First-principles data

DFT-PBEsol gives Ta2Al3 in C2/m (on the lattice of V2Al3) an electron-phonon coupling constant λ of 0.409 and an electrons' mean free path at 300 K of 6.988 nm.

BEEF-vdW gives CaAl3Zn in I4mm a volume of 20.2 Å³ per atom.

MACE-MPA-0 (machine-learned potential) predicts that Zr3Mg2 in R-3m has a formation energy of 0.10 eV per atom.

SevenNet-l3i5 (machine-learned potential) predicts that ZrZnGe2 in P4/nmm has a shear modulus (Hill average) of 36.05 GPa, a Young's modulus (Hill average) of 97.48 GPa, an elastic constant C11 of 164.3 GPa, an elastic constant C12 of 111.2 GPa, an elastic constant C13 of 74.78 GPa and an elastic constant C33 of 148.6 GPa.

HISS predicts that Sr2ZrO3F2 in P4/nmm (cell parameters taken from Sr2TiO3F2) has a calculated band gap of 6.30 eV.

DFT-r2SCAN predicts that Ni6In5Sn in R32 has a calculated band gap of 0.00 eV.

optB88-vdW predicts that KH2I in Pmmn has an electron effective mass of 0.44 electron masses.

DFT-HSE06 predicts that Ca2ZnNi2 in Immm has a density of states within about 0.2 eV of the Fermi level of 0.383 states/eV per atom.

HSE06+D3(BJ) predicts that ordered As2Te2Se0.5S0.5 in P2/m has a formation energy of -0.06 eV per atom.

DFT-PBEsol predicts that Na2TeF6 in P-31m has a formation energy of -2.41 eV per atom.

DFT-HSE06 gives Cd3Zn3S2Te4 in P3m1 (+1.12% [1-100]/[0001] shear strain) a mean distance to the nearest neighbour of 2.590 Å, a shortest distance from Cd to its first shell of neighbours of 2.532 Å and a longest distance from Cd to its first shell of neighbours of 2.839 Å.

DFT-PBEsol gives ordered In0.8Ga0.2P0.8As0.2 in Imm2 a bulk modulus of 67 GPa.

MACE-MPA-0 (machine-learned potential) gives ordered MgAl0.5Ga0.5AsO in Pc a formation energy of -1.40 eV per atom.

SG4 predicts that CsN3 in R-3m has a calculated smallest direct gap of 4.386 eV.

DFT-r2SCAN gives ScTaB4 in P6/mmm (cell parameters taken from ScVB4) a resistivity from phonons at 300 K (in the basal plane) of 5.137 μΩ cm, a resistivity from phonons at 300 K (along c) of 8.957 μΩ cm, an electron-phonon coupling constant λ of 0.169 and an electrons' mean free path at 300 K of 34.04 nm.

r²SCANh gives RbPbSbCl6 in P312 (P = 1 GPa) a calculated band gap of 3.81 eV.

HISS gives Lu3SeS2 in P-3m1 a density of states within about 0.2 eV of the Fermi level of 0.383 states/eV per atom.

DFT-HSE06 gives AlGeTe2 in R-3m (cell parameters taken from InGeTe2) a lowest optical phonon at the zone centre (negative if imaginary) of -72.39 cm⁻¹.

DFT-PBEsol gives Pb6SnTe7 in R-3m (remark: doubtful) a hole mass (harmonic mean over directions) of 0.095 m_e.

vdW-DF3-opt1 gives WTiC2 in R-3m a density of states within about 0.2 eV of the Fermi level of 0.310 states/eV per atom and a mean Fermi velocity of 6.024 10⁵ m/s.

DFT-HSE06 gives IrCoGe4 in P4/mmm a volume of 15.8 Å³ per atom.

DFT-r2SCAN gives ordered ZnS0.2Se0.8 in R3m (under biaxial strain of -1.2% in the (11-20) plane) a lowest optical phonon at the zone centre (negative if imaginary) of 38.75 cm⁻¹.

optB88-vdW gives MnAg8 in I4/mmm (remark: not the ground state; doubtful: it includes the strain energy of another functional's geometry) a formation energy of 0.09 eV per atom.

DFT-PBEsol predicts that ordered ScP0.25Sb0.75 in Cmmm has a bulk modulus of 79 GPa.

EAM (force field) gives Ag3Co in I4/mmm (remark: not the ground state) a lowest optical phonon at the zone centre (negative if imaginary) of 120.0 cm⁻¹.

DFT-r2SCAN gives CuAu-type In0.5Ga0.5P (+1% [001] uniaxial strain, lateral dimensions fixed) an energy relative to the unstrained cell of 0.765 meV/atom and a uniaxial stress, positive in tension of 1.166 GPa.

r²SCAN+D3(BJ)-ATM gives BaInO6I in P312 (remark: doubtful) a hole mass (harmonic mean over directions) of 5.819 m_e.

DFT-r2SCAN predicts that HgZn5Se6 in P3m1 (cell parameters taken from HgZn5S6) has a calculated smallest direct gap of 1.197 eV.

GAM gives TiIr in Cmmm (under biaxial strain of -1.5% in the (001) plane) a lowest optical phonon at the zone centre (negative if imaginary) of 96.95 cm⁻¹.

GFN1-xTB (tight binding) gives rock-salt GaN in Fm-3m (-1% uniaxial strain along [001]) an energy relative to the unstrained cell of 0.646 meV/atom and a uniaxial stress, positive in tension of -1.922 GPa.

r²SCAN-L gives LaScPtSi2 in I-4m2 (remark: doubtful: it includes the strain energy of another functional's geometry) a formation energy of -0.99 eV per atom.

DFT-r2SCAN predicts that BaNiBiO6 in P312 has a density of 6.028 g/cm³, a mean distance to the nearest neighbour of 1.977 Å, a lattice constant a of 5.242 Å, a lattice constant c of 5.799 Å and a mean distance from the Ni site to its 6 nearest neighbours of 1.858 Å.